DFT results

the cubic TiN(100)/cubic Li3Sb(100) interface was studied in r2SCAN+rVV10 with HSE06 band edges (remark: this method failed a lab check: a barrier's change between two metals on one substrate), where its Φ_Bn equals 0.840 eV and its Φ_Bp equals 0.189 eV.
the tetragonal TaP(103)/cubic In2O3(110) interface was studied in r2SCAN+rVV10 with HSE06 band edges (remark: this method failed a lab check: a barrier's change between two metals on one substrate), where its Φ_Bn equals -0.211 eV and its Φ_Bp equals 2.81 eV.
Within r2SCAN+rVV10 with HSE06 band edges, the hexagonal YGa2(10-11)/orthorhombic SrSnO3(001) interface (remark: this method failed a lab check: a barrier's change between two metals on one substrate) is found to have a Φ_Bn of 0.136 eV and a Φ_Bp of 3.44 eV.
the hexagonal Ru(10-11)/cubic LiCl(100) interface was studied in r2SCAN+rVV10 with HSE06 band edges (remark: this method failed a lab check: a barrier's change between two metals on one substrate), where its Φ_Bn equals 3.85 eV and its Φ_Bp equals 4.04 eV.
Within r2SCAN with hybrid band edges, amorphous Al0.5Hf0.5O1.07N0.46 on GaN (remark: a learned potential made the glass; this method failed a lab check: barrier for electrons) is found to have a conduction band step from the semiconductor to the insulator of 1.47 eV.
Within r2SCAN+rVV10 with HSE06 band edges, the W(110) (Im-3m)/monoclinic Ga2O3(100) interface (remark: this method failed a lab check: a barrier's change between two metals on one substrate) is found to have a Φ_Bn of 0.575 eV and a Φ_Bp of 3.59 eV. Measurements on W on Ga2O3 (β) find a Schottky barrier for electrons of 0.91 eV (n-type, doping 5-8E18 per cm3, e-beam evaporated contact, ideality factor 1.40, I-V).
Within r2SCAN+rVV10 with HSE06 band edges, ZrO2(210) (polar orthorhombic hafnia structure) with a TiAl(101) overlayer is found to have a Φ_Bn of 1.29 eV.
Within r2SCAN+rVV10 with HSE06 band edges, the TiSi2(010) (Cmcm)/cubic CaS(100) interface (remark: this method failed a lab check: a barrier's change between two metals on one substrate) is found to have a Φ_Bn of 0.853 eV and a Φ_Bp of 2.54 eV.
the hexagonal LiPd(10-11)/hexagonal GaN(10-10) interface was studied in r2SCAN+rVV10 with HSE06 band edges (remark: this method failed a lab check: a barrier's change between two metals on one substrate), where its Φ_Bn equals 1.12 eV and its Φ_Bp equals 2.08 eV.
the VS2/1L-GeSe contact was studied in r2SCAN+rVV10 with HSE06 band edges (remark: this method failed a lab check: a barrier's change between two contacts, against spectra), where its Φ_Bn equals 1.75 eV and its Φ_Bp equals 0.123 eV.
Within r2SCAN+rVV10 with HSE06 band edges, the tetragonal TiAl(001)/cubic CdF2(111) interface (remark: this method failed a lab check: a barrier's change between two metals on one substrate) is found to have a Φ_Bn of 0.383 eV and a Φ_Bp of 4.84 eV.
Within r2SCAN+rVV10 with HSE06 band edges, P4/mmm FePd(100) on I-42d ZnGeP2(110) (remark: this method failed a lab check: a barrier's change between two metals on one substrate) is found to have a Φ_Bn of 1.10 eV and a Φ_Bp of 0.766 eV.
Within r2SCAN with HSE06 band edges, a MoSi2 contact to AlP(110) (remark: this method failed a lab check: a barrier's change between two contacts on one III–V crystal; this method failed a lab check: a barrier's change between two nitrides or other such compounds on Si or Ge) is found to have a Φ_Bn of 0.744 eV and a Φ_Bp of 1.51 eV.
the cubic Yb(100)/cubic SrO(100) interface was studied in r2SCAN+rVV10 with HSE06 band edges (remark: this method failed a lab check: a barrier's change between two metals on one substrate), where its Φ_Bn equals -0.121 eV and its Φ_Bp equals 4.90 eV.
Within r2SCAN+rVV10 with HSE06 band edges, Zr-ended CaZrO3(010) (orthorhombic perovskite type) with an Ir(111) overlayer is found to have a Φ_Bn of 2.84 eV.
Within r2SCAN+rVV10 with HSE06 band edges, the RhTe2/1L-HfS2 contact (remark: this method failed a lab check: a barrier's change between two contacts, against spectra) is found to have a Φ_Bn of 0.348 eV and a Φ_Bp of 1.70 eV.